Computed values

cubic CdAu3 (space group Pm-3m, No. 221)
functional: PBEsol
density: 16.70 g cm⁻³
⟨d_NN⟩: 2.913 angstrom
length of lattice vector a: 4.120 angstrom
⟨d_NN⟩ (Cd site, 12-fold coordination): 2.913 angstrom

maldonite (Au2Bi)
functional: r2SCAN
density: 15.47 g cm⁻³
⟨d_NN⟩: 3.003 angstrom
length of lattice vector a: 8.030 angstrom
Bi–neighbour distance averaged over the 16 closest atoms: 3.366 angstrom
measured: density = 15.891 g/cm³ (maldonite, X-ray density), a = 7.958 Å (maldonite)